At the HSE06 (relaxed in HSE06) level, H interstitial in amorphous InGaZnO₄ (cooling rate 3 K/ps) (independent structural model 1 with 168 atoms) (remark: a learned potential made the glass; not checked against measurements; the RPA puts such levels lower in energy) shows a transition level below conduction band (+1/-1, between each charge's most stable site, counting only the hydride at -1) of -0.89 eV and a transition level below conduction band (+1/-1, between each charge's most stable site) of -0.62 eV.